At the GGA-PBEsol level, Be2Zn4Se2Te3S (space group Cm) shows an electron effective mass of 0.14 m_e. According to r²SCAN, NaInSe2 (space group P-3m1) (-1% biaxial strain in the (0001) plane) has a (0001) out-of-plane strain of 0.488 %. At the WC level, Fe2CuAl3 (space group P4/mmm) (-1.5% uniaxial strain along [110]) shows a density of states N(E) averaged over approximately EF ± 0.2 eV of 0.828 states/eV per atom, a spin polarization near EF of -19.28 % and a maximum spin magnetic moment on a single atom of 0.157 μB. At the GGA-PBEsol level, Ti2Ge (space group Fmmm) shows a density of states N(E) averaged over approximately EF ± 0.4 eV of 0.903 states/eV per atom and an ω_max(Γ) of the simulation cell of 354.6 cm-1. At the GGA-PBEsol level, ordered In₀.₂₅Ga₀.₂₅Al₀.₅Sb (space group #82) shows a volume per atom of 30.3 Å3/atom. At the DFT-LDA level, KNa₂BiBr₆ (space group #146) shows a direction-averaged hole mass mh (harmonic mean) of 2.927 m_e, a shear modulus (VRH average) of 4.85 GPa, a polycrystalline Young's modulus (Hill) of 13.51 GPa, an elastic stiffness constant C11 of 26.98 GPa and an elastic stiffness constant C12 of 19.54 GPa. At the GGA-PBEsol level, MnF2Cl2 (space group P2/c) (at 4.5 GPa) shows a net spin moment of 0.60 μB/atom. At the r²SCAN level, V₂Mn (space group #139) shows a lowest optical-branch frequency at the BZ center (negative for an imaginary mode) of 233.8 cm-1. At the DFT-LDA level, Zr2SSe2Te (space group P3m1) shows a density of states N(E) averaged over approximately EF ± 0.2 eV of 0.225 states/eV per atom. At the MS2 level, YAuInGa₄ (space group #123) shows a density of states N(E) averaged over approximately EF ± 0.2 eV of 0.418 states/eV per atom. According to TM, delta-Pd₂Al₃ (space group #164) (at 1.5 gigapascals) has a volume per atom of 15.6 Å3/atom. According to rVV10, CuAgTe₄O₁₀ (space group #2) has a lowest optical-branch frequency at the BZ center (negative for an imaginary mode) of 58.94 cm-1.